PBEsol gives trigonal CaLaPd₂As₂ [P-3m1, No. 164] (uniaxial strain ε = +3.6% along [11-20]) a lowest optical phonon frequency at Γ (imaginary shown as negative) of 57.58 1/cm.

r²SCAN predicts that hexagonal NaBeN [P6₃/mmc, No. 194] has a density of 2.574 g/cm³, a mean nearest-neighbour distance of 2.001 Å, a lattice parameter a of 2.940 Å, a c-axis length of 7.931 Å and a mean bond length between the N site and its 3 nearest neighbours of 1.697 Å.

PET-OMat-S (machine-learned potential) predicts that rhombohedral Zr₃V₃Au₂ [R32, No. 155] has a polycrystalline transverse sound velocity of 2.389 km/s and an elastic-constant Debye temperature T_D of 303.6 K.

PBEsol predicts that LiO8 [C2] has a computed E_gap of 0.00 eV.

PBEsol predicts that triclinic Li₆Cl₂I₃Br [P1, No. 1] has a reciprocal of the direction-averaged inverse hole effective mass of 1.113 m_e, a G_VRH of 6.14 GPa, a VRH Young's modulus of 16.67 GPa, a frequency of the highest optical mode at Γ in the computed cell of 371.1 1/cm, an enthalpy of mixing ΔH_mix from the Imm2 end members Li₃ClI₂ and Li₃ClBr₂ of 2.560 meV per atom and a Poisson's ratio from the Hill-averaged bulk and shear moduli of 0.357.

PET-MAD-S 1.6 (machine-learned potential) predicts that rhombohedral CdGa₄P₄S [R3m, No. 160] has a lowest optical phonon frequency at Γ (imaginary shown as negative) of 42.84 1/cm.

HSE06 gives rhombohedral K₄ZnBiSb [R3m, No. 160] a computed E_gap of 1.20 eV.

r²SCAN predicts that In2Ga3P4Sb [R3m] (-0.8% biaxial strain in the (0001) plane) has a lattice strain Δd/d_0 of the (0001) planes of 0.393 %.

r²SCAN+rVV10 predicts that tetragonal Nb₂S [P4/nmm, No. 129] (uniaxial strain ε = +3% along [110]) has a computed E_gap of 0.00 eV.

r²SCAN+rVV10 predicts that cubic ScZrRuPt [F-43m, No. 216] has a V/N of 17.3 A^3/atom.

LDA gives LaAgIn3 [I4mm] a density of electronic states g(E) within roughly 0.2 eV on either side of the Fermi level of 0.308 states/eV per atom.

r²SCAN-L predicts that monoclinic ordered In₀.₆Ga₀.₂Al₀.₂As [Cm, No. 8] has a reciprocal of the direction-averaged inverse hole effective mass of 0.078 m_e.

MACE-MPA-0 (machine-learned potential) gives orthorhombic WCuAl [Imma, No. 74] a G_VRH of 94.00 GPa, a VRH Young's modulus of 246.3 GPa, a Poisson's ratio from the Hill-averaged bulk and shear moduli of 0.310, a longitudinal wave velocity of the polycrystalline aggregate of 5.525 km/s, a polycrystalline transverse sound velocity of 2.898 km/s and an elastic-constant Debye temperature T_D of 404.6 K.

r²SCAN predicts that tetragonal Ti₃WIr₂ [P4/mmm, No. 123] has a lattice parameter a of 3.118 Å, a c-axis length of 9.347 Å, a density of 13.01 g/cm³ and a mean nearest-neighbour distance of 2.676 Å.

GFN1-xTB (tight binding) predicts that tetragonal Ti₄ZrC₄ [I4/m, No. 87] has a G_VRH of 110.2 GPa, a VRH Young's modulus of 282.6 GPa, a C11 of 368.2 GPa, a C12 of 127.0 GPa, a C13 of 141.9 GPa and a C33 of 391.4 GPa.

MACE-MPA-0 (machine-learned potential) gives RhAg4 [I4/m] a formation enthalpy of 0.16 eV atom⁻¹.